formula; space group; method; remark; result
ordered GeSe0.5S0.5; Pmc2_1; strained cells' stresses (r2SCAN+rVV10); -; longitudinal elastic constant supplied to AMSET 59 GPa
Ba4Sr4PbFe4Hf2O16Br6; P2/m; HSE06 with spin-orbit coupling where it matters, at 300 K; without spin-orbit coupling; valence-band DOS effective mass md* from HSE06 2.48 m0